Simulation summary

monoclinic zirconia [P21/c], complex of an interstitial hydrogen atom and an interstitial hydrogen atom (H_i–H_i), charge +1, spin 1/2, about C1 symmetry, nucleus: Zr with 7 O at 2.04 to 2.32 Å, 4.0 Å from the atom with the most spin / HSE06 (remark: not checked against measurements; this charge is never the stable one) / ⁹¹Zr nuclear quadrupole coupling constant (NQCC) -28.2 MHz / quadrupolar asymmetry parameter η_Q 0.56